[HSE06 on r2SCAN geometries] amorphous ternary oxide containing indium and gallium in a mole ratio of 2 to 1, In atom (bonded to 6 O; 2.55 Å from the defect) at interstitial H (charge +1; as a hydroxyl; nearest metals In at 2.3 Å, In at 2.5 Å, In at 2.8 Å, In at 2.8 Å and In at 2.8 Å) (remark: such values missed their lab check, which had only other elements; a learned potential made the glass): ¹¹⁵In nuclear quadrupole coupling constant (C_Q) = 243 MHz
[HSE06] ordered Ga0.5Al0.5Sb (space group P-4m2), As incorporated on the Al sublattice (As_Al), alloy with ordered site occupancies (remark: a charge may not be stable): max. stable charge state q = 2 e
[RPBE on r2SCAN+rVV10 geometries] (111)-oriented polar orthorhombic ZrO2 (space group Pca2_1) between short-circuited (0001)-oriented ruthenium electrodes, 6 cation planes thick, hcp Ru strained to fit the film, abrupt single-domain model, polarization counted from cubic fluorite, with 1/2 O removed and 1/2 N added for each outermost cation at its top interface, polarized toward the top interface (remark: not checked against measurements): change in electron barrier height at the top interface relative to the stoichiometric interface = -0.36 eV
[r²SCAN] Ru (space group Fm-3m), in tension along [221], other stresses relaxed (remark: past the first instability in r2SCAN): transverse strain ε⊥ orthogonal to [1-10] and the load under an applied tensile strain of 5% = -1.8 %, transverse strain ε⊥ orthogonal to [1-10] and the load under an applied tensile strain of 7.5% = -2.6 %, transverse strain ε⊥ orthogonal to [1-10] and the load under an applied tensile strain of 10% = -3.2 %, transverse strain ε⊥ orthogonal to [1-10] and the load under an applied tensile strain of 12.5% = -4.1 %, transverse strain ε⊥ orthogonal to [1-10] and the load under an applied tensile strain of 15% = -5.1 %, transverse strain ε⊥ orthogonal to [1-10] and the load under an applied tensile strain of 16.2% = -5.7 %
[r2SCAN+rVV10 on r2SCAN geometries] one extra Rh atom in phosphosilicate glass whose P:Si atomic ratio is 1:8, midgap Fermi level (remark: not checked against measurements; the glass is a bond-switching model): equilibrium charge state = 1 e
[transition-state theory on r2SCAN+rVV10] bare C-type (bixbyite) In2O3(111), etch step SOCl2(g) → Cl (on 2 In) + SOCl (on 1 In and 1 O), with the surface's In-O parted (SOCl2 breaking its S-Cl bond), cell area 1.78 nm² (remark: not checked against measurements): log10 of the elementary-step rate constant in s⁻¹ from the adsorbed state at T = 25 °C = 9.6, log10 of the elementary-step rate constant in s⁻¹ from the adsorbed state at T = 250 °C = 11.0, log10 of the elementary-step rate constant in s⁻¹ from the adsorbed state at T = 600 °C = 11.7
[ωB97M-V/C-PCM//B3LYP-D4] aqueous cleavage of the Ge-Ge bond of Ge(OH)2-Ge on an edge of a ten-atom cage cut from germanium and capped with H, as on a (100) face (a cluster model of germanium) by HF2⁻, associative attack at 1 molar etchant, with 3 more water molecules included explicitly (remark: this method missed its lab check; ωB97M-V's barriers for Ge and SiGe are far above those from measured etch rates): Gibbs energy of activation at 25 °C taken as the largest increase from the reactants or any preceding minimum = 112.4 kJ mol⁻¹, log10 k (Eyring, per bond, k in s⁻¹, 25 °C, 1 M etchant) = -6.9
[r2SCAN molecular dynamics] (110) surface of molybdenum, initially bare, with 3.6 fluorine atoms added per square nanometer, recoil ejection of Mo from the surface, Mo launched straight out along the surface normal, E_recoil = 8.331 eV, 10×Mo-Mo + 1×Mo-F bonds, 1.43 Å under the highest atom, A = 0.84 nm², T = 0 K, one run: atomic-sphere-projected spin magnetic moment of the molybdenum at 14.27 fs into the trajectory = 0.00 μB, atomic-sphere-projected spin magnetic moment of the molybdenum at 26.73 fs into the trajectory = 2.05 μB, atomic-sphere-projected spin magnetic moment of the molybdenum at 43.61 fs into the trajectory = 3.13 μB, atomic-sphere-projected spin magnetic moment of the molybdenum at 62.63 fs into the trajectory = 3.83 μB, atomic-sphere-projected spin magnetic moment of the molybdenum at 82.24 fs into the trajectory = 4.16 μB, atomic-sphere-projected spin magnetic moment of the molybdenum at 108.39 fs into the trajectory = 4.35 μB
[rev-vdW-DF2] AlCl2I on η2-CuAl(001), Al/Cu termination, axes chosen so that b < c < a (remark: this method missed its lab check): surface binding energy of the adsorbate, Eb (negative if bound) = -2.30 eV, ΔE_form (ref. Al(s), HCl(g), HI(g), H2(g)) = -5.20 eV
[HSE06] monoclinic ZrO2 (space group P21/c), Sb on Zr's site, net spin 1 μB at charge 0 and 0 μB at charge -1 (remark: one charge is never the lowest (negative U); the host also self-traps holes; such values missed their lab check): luminescence band width at 0 K for capture of a hole by the defect with charge -1 = 0.53 eV
[LAK on r2SCAN geometries] MgZnO2 (Pmc21) with Mo on 6.25% of the Mg sites (1.3×10²¹ cm⁻³), ordered alloy, periodic array of neutral dopants, at the undoped r2SCAN lattice, site symmetry 1, no spin-orbit coupling (remark: not checked against measurements; another form is close in energy, and other methods may prefer it): energy change from undoped to doped crystal for the lowest majority-spin sublevel of the conduction band minimum = -0.298 eV, spectral weight of the lowest CBM-derived majority-spin level = 44 %, 2nd-lowest majority-spin CBM sublevel shift (doped minus undoped) = 0.067 eV, majority-spin spectral weight of the second-lowest level of the split bottom of the conduction band = 53 %
[rev-vdW-DF2//r2SCAN+rVV10] germanium (100)-(2×1) whose dimers each hold one OH and one hydrogen, all OH on the same side of the row, after 1.6 OH per nm² are replaced by fluorine, removal of one surface atom as GeF(g), 1.28 nm² supercell (remark: not checked against measurements; an upper bound): E_rem, lowest value among the sites found, any ligands sourced from the surface = 4.18 eV
[HSE06 ΔSCF on r2SCAN+rVV10 geometries] clean (10-10) surface of AlN, surface Al atom (bonded to 3 N, and to O of the adsorbate; level with the adsorbate-free surface's top heavy atom; Al-N 1.78 to 1.87 Å, Al-adsorbate O 1.97 Å) beside intact adsorbed CoCp(CO)2, adsorbed at a surface density of 1.08 × 10¹⁴ per cm² (remark: its lab check passed, but had no case like this; its calibration, in a metal, may not carry over): Al 2p3/2 core-level binding energy (CLBE, from the surface's pre-adsorption vacuum level, aligned to one measured peak) = 78.01 eV
[HSEsol] wurtzite BeO (space group P63mc), Li on Be's site next to interstitial H, in its lowest form at each charge (remark: the pair may not be bound; not checked against measurements): lowest eigenvalue of the elastic dipole tensor in charge state -2, with the Fermi level at the VBM (positive for lattice expansion) = 9.0 eV, second-largest principal value of the elastic dipole tensor Pij at q = -2 with the Fermi level at the valence band edge (positive sign for expansion) = 21.6 eV, largest elastic dipole eigenvalue at charge -2, Fermi energy at the valence-band maximum (positive if the lattice expands) = 22.7 eV
[r²SCAN] diamond-cubic Si (Fd-3m) with 3.12% of its atoms replaced by Zn (1.5×10²¹ cm⁻³), periodic dopants in charge state q = 0, undoped lattice parameters from r2SCAN, w/o SOC (remark: not checked against measurements; the band is ill-defined at some k-points): spectral weight of the band crossing EF after unfolding = 57 %, projection of the band onto Zn atoms at the Fermi surface = 9.2 %, site-projected band weight at the Fermi surface (replaced atom, before doping) = 3.1 %
[transition-state theory with Eckart tunneling on r2SCAN-D4//ωB97X-D3(BJ)] gas-phase oxidative addition Ru(Me-amd)2(CO) + CH3OH → RuH(Me-amd)2(CH3O)(CO), Me-amd: N,N'-dimethylacetamidinate (remark: the same calculation in ωB97M-V missed its lab check on rates; part of the path wasn't followed, so the barrier may be higher; may be far slower at low pressure): common logarithm of the high-pressure limiting rate coefficient in cm³ molecule⁻¹ s⁻¹ at 100 °C = -21.3, common logarithm of the high-pressure limiting rate coefficient in cm³ molecule⁻¹ s⁻¹ at 200 °C = -20.0, common logarithm of the high-pressure limiting rate coefficient in cm³ molecule⁻¹ s⁻¹ at 300 °C = -19.1, common logarithm of the high-pressure limiting rate coefficient in cm³ molecule⁻¹ s⁻¹ at 400 °C = -18.4
[r2SCAN on HSE06 geometries] hafnon (hafnium silicate), Ge incorporated on the Hf sublattice (Ge_Hf), charge +1, spin 1/2, about C1 symmetry, nucleus: O with 1 Si at 1.68 Å, 1 Ge at 1.93 Å and 1 Hf at 2.37 Å, 2.62 Å from the atom with the most spin (remark: in a test radical the isotropic part was over 25% off the all-electron value): isotropic ¹⁷O hyperfine constant A_iso = -6.30 MHz, ¹⁷O anisotropic HFCC A_aniso (A∥ = A_iso + 2A_aniso) = -3.85 MHz
[all-electron r2SCAN ΔSCF on r2SCAN+rVV10 geometries] gaseous (tert-butyl)phosphine (PH2(tBu)), P atom (bonded to 2 H and C), isolated molecule: P 2p3/2 core-level shift with respect to P bound to 3 H atoms in gaseous PH3 = -1.04 eV
[r²SCAN] zinc-blende GaAs (space group F-43m), As on Ga's site next to O on As's site, charge -1, atom: O with 2 Ga at 1.89 Å, part of the defect: QTAIM atomic charge of O in the ground state = -1.16 e
[G0W0@ωB97X-D3(BJ)//ωB97X-D3(BJ)] gaseous OsBr2, name: osmium dibromide (remark: not checked against measurements): binding energy of the occupied level numbered 1 from the HOMO, degenerate sets counted once = 8.9 eV, binding energy of the occupied level numbered 2 from the HOMO, degenerate sets counted once = 9.8 eV, binding energy of the occupied level numbered 3 from the HOMO, degenerate sets counted once = 10.9 eV, binding energy of the occupied level numbered 4 from the HOMO, degenerate sets counted once = 10.9 eV, binding energy of the occupied level numbered 5 from the HOMO, degenerate sets counted once = 11.5 eV, binding energy of the occupied level numbered 6 from the HOMO, degenerate sets counted once = 11.7 eV
[RPBE//r2SCAN+rVV10] bare GaSb(110), reaction GeH4(g) → GeH3* + H* (dissociative adsorption; GeH3 goes to the Ga atom and H to the Sb atom) at two bonded surface atoms (bare Ga and bare Sb), 1.58 nm² supercell (remark: not checked against measurements): E_ads before reaction (negative = bound) = 0.12 eV, energy change on going from the separated reactants to the product = 0.51 eV, reaction energy relative to the separated reactants, product at the best site found = 0.01 eV
[ωB97X-D3(BJ)] gaseous NbF4(NEtMe), name: (ethylmethylamido)tetrafluoroniobium: zero-point vibrational energy = 3.279 eV
[PBEsol ΔSCF on r2SCAN+rVV10 geometries] bare, unpassivated NiSi(010) (space group No. 62, Pnma setting, b shortest), C atom (in C2H6Pt; bonded to 3 H and Pt, and to Ni of the surface) of reacted Pt(MeCp)Me3 (split into C2H6Pt (on Ni and Si), C6H7 (on Ni and Si) and CH3 (on Si)), adsorbed at a surface density of 0.89 × 10¹⁴ per cm² (remark: its lab check passed, but had no case like this; the thin slab distorts; the surface is metastable, as it has a lower form; other products may be lower): C 1s binding energy (referenced to the Fermi level, calibrated to one measured line) = 283.52 eV
[r²SCAN] low-density amorphous InGaZnO4 (4.75 g/cm³), Ga atom (neighbours O at 1.84, 1.86 and 2.16 Å; nearest metal Zn at 2.99 Å; 2.95 Å from the defect) with the most spin in its sphere at an O vacancy with one H 3.6 Å away (charge 0; as H on metal; the missing O was bonded to 1 In, 2 Ga and 1 Zn; the metals nearest to the vacant site are Ga at 1.8 Å, Zn at 2.7 Å, Ga at 3.0 Å, Ga at 3.4 Å and Ga at 3.7 Å) (remark: a learned potential made the glass; this form is never the stable one in HSE06): s-orbital spin population in the atom's PAW sphere = 0.217 electrons, p spin population ρp inside the atom's PAW sphere = 0.122 electrons, d-projected spin population within the atomic PAW sphere = 0.005 electrons